Simulation summary

According to LAK on r2SCAN geometries, an H atom (of a hydroxyl; nearest O at 0.999 and 1.68 Å; its O has In at 2.18 Å (which has 5 O), In at 2.26 Å (5 O), In at 2.28 Å (5 O)) at interstitial H (charge +1; as a hydroxyl; nearest metals In at 2.5 Å, In at 2.5 Å, Zn at 2.6 Å, In at 2.7 Å and In at 2.7 Å) in reduced-density amorphous InGaZnO₄ (ρ = 4.75 g cm⁻³) (remark: such values missed their lab check, which had only other elements; a learned potential made the glass) has a ²H quadrupolar coupling constant (C_Q) of 0.189 MHz and a quadrupole asymmetry parameter η of 0.05.